First-principles data

A Zn atom (neighbours O at 1.84, 1.87 and 1.94 Å; nearest metal Ga at 2.71 Å; 2.36 Å from the defect) at an O vacancy (charge +2; the missing O was bonded to 1 In, 1 Ga and 1 Zn; nearest metals In at 2.3 Å, Zn at 2.4 Å, Ga at 2.7 Å, Zn at 2.9 Å and Zn at 3.5 Å) in a-InGaZnO4 at a low density of 4.75 g/cm³ was studied in LAK on r²SCAN geometries (remark: such values missed their lab check; a learned potential made the glass; includes a lasting rearrangement of the glass), where its ⁶⁷Zn quadrupole coupling C_Q (eQV_zz/h) equals 51.0 MHz and its asymmetry parameter of the nuclear quadrupole interaction equals 0.48.